Ni<sub>2</sub>CoGa (I4/mmm); r²SCAN + SOC; magnetic anisotropy constant: -0.44 MJ/m³; magnetic anisotropy energy: -0.12 meV per magnetic atom
amorphous AlN, Ir on Al's site, mean over sites; hybrid DFT (HSE06) (remark: this method failed its lab check in oxides; a learned potential made the glass); effective correlation energy U (charge +1): 0.71 eV; effective correlation energy U (charge 0): 0.97 eV; effective correlation energy U (charge -1): 0.23 eV
Ti<sub>2</sub>FeCo (P4/mmm); r²SCAN + SOC; magnetic anisotropy constant: -0.025 MJ/m³; magnetic anisotropy energy: -0.0042 meV per magnetic atom
CaNiAs (P6<sub>3</sub>/mmc); r²SCAN + SOC; magnetic anisotropy constant: -0.16 MJ/m³; magnetic anisotropy energy: -0.056 meV per magnetic atom